[AM05+SOC] trigonal Ni₂IrV₂Si₄ in P3m1: DOS near EF (about ±0.2 eV) = 0.585 states/eV per atom, maximum site-projected spin moment = 0.595 μB, max. abs. orbital moment on a single atom = 0.016 μB
[WC] UPt4Cd in F-43m (remark: not the ground state): DOS near EF (about ±0.2 eV) = 1.543 states/eV per atom, spin polarization near the Fermi level = 59.51 %, maximum site-projected spin moment = 1.623 μB
[v2-sregTM] LiYbAg2Sb2 in P-3m1, -3% biaxial strain in the (0001) plane: DOS near EF (about ±0.2 eV) = 0.088 states/eV per atom
[HSE06] tetragonal CuPd₄Pt₃ in I4/mmm, under 15 GPa: DOS near EF (about ±0.2 eV) = 0.768 states/eV per atom
[PBEsol] orthorhombic Zr₂Te in Cmcm: DOS near EF (about ±0.2 eV) = 0.698 states/eV per atom
[PBEsol] PtIn2SnO6 in R3 (remark: doubtful: the average over energy may be far from the value at the Fermi level itself, and can even change the other way): DOS near EF (about ±0.2 eV) = 0.174 states/eV per atom
[r2SCAN] rhombohedral Ni₃PtLa₂ in R-3m: DOS near EF (about ±0.2 eV) = 0.544 states/eV per atom, shear modulus (VRH average) = 39.23 GPa, isotropic Young's modulus in the Voigt–Reuss–Hill (VRH) scheme = 106.2 GPa, C11 = 176.2 GPa, C12 = 93.37 GPa, C13 = 94.81 GPa
[HSEsol+SOC] monoclinic Ag₂RuLa₄ in C2/m, under 6 GPa: DOS near EF (about ±0.2 eV) = 0.540 states/eV per atom
[LDA] CoInAl2 in Cmcm: DOS near EF (about ±0.2 eV) = 0.426 states/eV per atom
[LDA] tetragonal Al₃NiRu₂ in P4/mmm: DOS near EF (about ±0.2 eV) = 0.590 states/eV per atom
[HSE06] tetragonal W₇Nb in P4/mmm, under 4 GPa: DOS near EF (about ±0.2 eV) = 0.309 states/eV per atom
[PBEsol] monoclinic NiAu₆Fe₂ in C2/m: DOS near EF (about ±0.2 eV) = 0.802 states/eV per atom, spin polarization near the Fermi level = -61.72 %, maximum site-projected spin moment = 3.057 μB